DFT results

* lithium manganese silicate (Li2MnSiO4) (#42), +1% (100) biaxial strain: DFT-PBEsol longest O–X distance (X = first-shell neighbor) 1.654 Å, out-of-plane strain normal to (100) -0.705 %
* PtScSb (#216), using the ScNiSb cell parameters: DFT-PBEsol conduction-band effective mass 1.11 m₀
* Sn3Ge8C (#6): PBE+D3(BJ) (remark: doubtful: it includes the strain energy of another functional's geometry) heat of formation 0.25 eV atom⁻¹
* AgK2I3 (#164): PET-MAD-S 1.6 (machine-learned potential) heat of formation -1.33 eV atom⁻¹